First-principles data

We ran r2SCAN+rVV10 on Nb5Hg2Te2 (No. 139) and found that its heat of formation is -0.21 eV/atom. We ran r2SCAN+rVV10 on HgF2 (No. 186) and found that its rigidity modulus is 16 GPa and its Young's modulus of elasticity is 46 GPa.